Computed values

formula & symmetry & case & measured & method & remark & result \\
\hline
Au3Cd2Si & #166 & - & - & r²SCAN & without LO-TO splitting & highest zone-center phonon 313 cm-1 \\
chalcopyrite CuBSe2 & - & uniaxially strained by -1.5% along [001] & - & HSE & - & volume 17 Å³/atom \\
SnZrSiGeO7 & P1 & - & - & TASK & doubtful & electron effective mass 1.68 m_e \\
Al2NaKSi2 & #99 & - & - & GGA-PBEsol & - & bulk modulus 29 GPa \\
ordered Si0.25Ge0.75O2 & #3 & - & - & r²SCAN & - & mean electronic relative permittivity 3.887; long-wavelength refractive index (mean over directions) 1.972 \\
Ba2SrRuO6 & I4/m & -0.5% biaxial strain in the (001) plane & - & r²SCAN & not the ground state & lattice constant a 5.947 Å; lattice constant c 8.720 Å; density 6.023 g/cm³; mean distance to the nearest neighbour 2.132 Å; shortest distance from Ru to its first shell of neighbours 1.901 Å; longest distance from Ru to its first shell of neighbours 1.952 Å \\
NaIrSe2 & R3m & on the lattice of NaIrS2 & - & PBEsol0 & - & theoretical smallest direct gap 2.305 eV \\
Mg2SnZn2O5 & R3m & - & - & DFT-LDA & - & formation energy -2.0 eV/atom \\
AlNiGe & #216 & +2.4% strain along [110], no Poisson relaxation & - & GGA-PBEsol & - & density of states within about 0.2 eV of the Fermi level 0.349 states/eV per atom; mean Fermi velocity 8.664 10⁵ m/s; energy relative to the unstrained cell 5.383 meV/atom; uniaxial stress, positive in tension 4.821 GPa \\
Ti3C2Ge & #194 & +1.6% biaxial strain in (0001), no Poisson relaxation & unstrained Ti3C2Ge (312 MAX phase, P63/mmc): resistivity = 28 μΩ cm (300 K); unstrained Ti3C2Ge (MAX phase, P63/mmc): resistivity = 28 μΩ cm (300 K, residual resistivity ratio 5.6) & GGA-PBEsol & - & resistivity from phonons at 300 K (in the basal plane) 15.16 μΩ cm; resistivity from phonons at 300 K (along c) 21.06 μΩ cm; electron-phonon coupling constant λ 0.248; electrons' mean free path at 300 K 10.18 nm \\
AgBO2 & C2/c & - & - & MACE-MPA-0+D3(BJ) (machine-learned potential) & - & volume 12 Å³/atom \\
rock salt CdS & #225 & +1% biaxial strain parallel to (001) & - & PET-OMat-S (machine-learned potential) & - & energy relative to the unstrained cell 1.445 meV/atom; mean in-plane stress, positive in tension 1.118 GPa \\